We ran DFT-PBEsol on a two-dimensional crystal of HfSn₂S₅Se (in-plane εxx = εyy = +1.5%) (remark: doubtful) and found that its VBM depth below vacuum is 6.4 eV.